DFT results

Within LAK on r2SCAN geometries, an O atom (bonded to 4 In; 2.92 Å from the defect) (the lower in coupling of 2 such) at an O vacancy holding two H (charge +2; as one H on metal and a hydroxyl; the missing O was bonded to 4 In; nearest metals In at 2.1 Å, In at 2.2 Å, In at 2.3 Å, In at 2.3 Å and In at 3.4 Å) in amorphous In-Ga-Zn oxide (In:Ga:Zn = 10:1:1) (remark: such values missed their lab check; a learned potential made the glass) is found to have a ¹⁷O NMR quadrupolar coupling parameter C_Q of 1.15 MHz. Within HSE06 on r2SCAN geometries, an O atom (bonded to 1 In, 1 Ga and 2 Zn; 2.75 Å from the defect) at an O vacancy (charge +2; the missing O was bonded to 2 In and 2 Zn; nearest metals Zn at 2.0 Å, In at 2.2 Å, In at 2.5 Å, Zn at 2.6 Å and Ga at 3.1 Å) in InGaZnO4 in the amorphous state (remark: such values missed their lab check; a learned potential made the glass; includes a lasting rearrangement of the glass) is found to have a ¹⁷O NMR quadrupolar coupling parameter C_Q of -2.96 MHz. An O atom (bonded to 1 In and 2 Ga; 3.88 Å from the defect) at interstitial H (charge +1; as a hydroxyl; nearest metals Ga at 2.4 Å, In at 2.7 Å, Ga at 3.0 Å, Ga at 3.0 Å and In at 3.1 Å) in non-crystalline In-Ga oxide of metal composition In:Ga = 1:1 was studied in DFT-r2SCAN (remark: such values missed their lab check; a learned potential made the glass), where its ¹⁷O NMR quadrupolar coupling parameter C_Q equals 5.08 MHz and its electric field gradient asymmetry parameter equals 0.86. An O atom (bonded to 2 In, 1 Ga and 1 Zn; 3.49 Å from the defect) at an O vacancy holding two H (charge +2; as one H on metal and a hydroxyl; the missing O was bonded to 3 In and 1 Ga; nearest metals Ga at 1.8 Å, In at 2.3 Å, In at 2.5 Å, In at 2.5 Å and Ga at 3.6 Å) in amorphous mixed oxide of indium, gallium and zinc in the atomic proportions 2:1:2 was studied in LAK on r2SCAN geometries (remark: such values missed their lab check; a learned potential made the glass), where its ¹⁷O NMR quadrupolar coupling parameter C_Q equals 3.78 MHz.